clean W(110), reaction [CH2O]* + Hf(NMe2)4 → NMe2* + [CH2O]Hf(NMe2)3* (Hf(NMe2)4 = tetrakis(dimethylamido)hafnium) at a full inhibitor layer of trimethoxy(propyl)silane (bound by Si(nPr)(OMe)3 → SiC5H13O2* + CH2O* + ½ H2; 2.0 per nm²), 1.48 nm² cell, gas at 10 Pa by transition-state theory on r2SCAN+rVV10 (remark: not checked against measurements; an unconfirmed saddle; with estimated vibrations) => log10(A / s⁻¹) for the reaction from the adsorbed state at 250 °C 8.5, log10 of the first-order rate constant for reaction of the adsorbed species, in s⁻¹, at 250 °C -11.6
a-SiO<sub>2</sub> with a surface OH coverage of 4.1 per nm², reaction [C7H17NO2Si]H* + MoO2Cl2 → [C7H17NO2Si]MoO2Cl* + HCl at a full inhibitor layer of (3-aminopropyl)triethoxysilane (bound by APTES + H* → SiC7H18NO2* + C2H6O; 1.4 per nm²), 1.45 nm² cell, gas at 10 Pa by transition-state theory on r2SCAN+rVV10 (remark: not checked against measurements; one patch of a glass that a learned potential made; the slab has a lower form; with estimated vibrations) => log10(A / s⁻¹) for the reaction from the adsorbed state at 400 °C 14.5, log10 of the first-order rate constant for reaction of the adsorbed species, in s⁻¹, at 400 °C 5.1
H-passivated Si(100)-2×1 with each dimer atom bonded to one H, reaction Mo(MeCp)(CO)2(NO) → MoC8H7NO3* (in which the surface's Si-Si bond parts; Mo(MeCp)(CO)2(NO) = dicarbonyl(methylcyclopentadienyl)(nitrosyl)molybdenum), 1.18 nm² cell, gas at 10 Pa by transition-state theory on r2SCAN+rVV10 (remark: this method missed its lab check on sticking probabilities; a higher saddle may lie on the way; with estimated vibrations) => log10(A / s⁻¹) for the reaction from the adsorbed state at 250 °C 12.7, log10 of the first-order rate constant for reaction of the adsorbed species, in s⁻¹, at 250 °C -11.5
pristine TiN(100), reaction [C5H7O2]* + Ru(EtCp)(dmpd) → dmpd* + [C5H7O2]Ru(EtCp)* (Ru(EtCp)(dmpd) = (2,4-dimethylpentadienyl)(ethylcyclopentadienyl)ruthenium) at a full inhibitor layer of acetylacetone (enol) (bound by Hacac → C5H7O2* + ½ H2; 3.4 per nm²), 1.78 nm² cell, gas at 10 Pa by transition-state theory on r2SCAN+rVV10 (remark: not checked against measurements; from a constrained structure, not a true saddle; its electronic state is in doubt; with estimated vibrations) => log10(A / s⁻¹) for the reaction from the adsorbed state at 250 °C 13.6, log10 of the first-order rate constant for reaction of the adsorbed species, in s⁻¹, at 250 °C -49.1
a-Al<sub>2</sub>O<sub>3</sub> with a surface OH coverage of 7.2 per nm², reaction O-H* + HfCl4 → O-HfCl3* + HCl at a full inhibitor layer of butylphosphonic acid (bound by BuPO3H2 + OH* → PC4H10O3* + H2O; 5.4 per nm²), less one molecule per cell,, 1.11 nm² cell, gas at 10 Pa by transition-state theory on r2SCAN+rVV10 (remark: not checked against measurements; from a constrained structure, not a true saddle; one patch of a glass that a learned potential made; the products lie above the transition state; the reference layer relaxed to a lower form; the slab has a lower form; the top may be a constrained point on the way into the layer; with estimated vibrations) => log10(A / s⁻¹) for the reaction from the adsorbed state at 250 °C 13.1, log10 of the first-order rate constant for reaction of the adsorbed species, in s⁻¹, at 250 °C 6.2
clean Cu(111), reaction BuSH → SH* + C4H9* (BuSH = butanethiol), 0.88 nm² cell, gas at 10 Pa by transition-state theory on r2SCAN+rVV10 (remark: this method missed its lab check on sticking probabilities; with estimated vibrations) => log10(A / s⁻¹) for the reaction from the adsorbed state at 250 °C 13.1, log10 of the first-order rate constant for reaction of the adsorbed species, in s⁻¹, at 250 °C 4.2
clean C54-TiSi<sub>2</sub>(001) surface, reaction MoO2Cl2 → MoO2Cl* + Cl* at a full inhibitor layer of ethanol (bound by EtOH → C2H5O* + H*; 5.1 per nm²), 1.57 nm² cell, gas at 10 Pa by transition-state theory on r2SCAN+rVV10 (remark: not checked against measurements; from a constrained structure, not a true saddle; the slab has a lower form; the top may be a constrained point on the way into the layer; with estimated vibrations) => log10(A / s⁻¹) for the reaction from the adsorbed state at 400 °C 12.2, log10 of the first-order rate constant for reaction of the adsorbed species, in s⁻¹, at 400 °C 9.5
bare Ru(0001), reaction [C4H7O]* + HfCp(NMe2)3 → NMe2* + [C4H7O]Hf(C5H5)(NMe2)2* (HfCp(NMe2)3 = (cyclopentadienyl)tris(dimethylamido)hafnium) at a full inhibitor layer of butanal (bound by butanal → C4H7O* + ½ H2; 3.8 per nm²), less one molecule per cell,, 1.57 nm² cell, gas at 10 Pa by transition-state theory on r2SCAN+rVV10 (remark: not checked against measurements; from a constrained structure, not a true saddle; with estimated vibrations) => log10(A / s⁻¹) for the reaction from the adsorbed state at 250 °C 8.4, log10 of the first-order rate constant for reaction of the adsorbed species, in s⁻¹, at 250 °C 2.0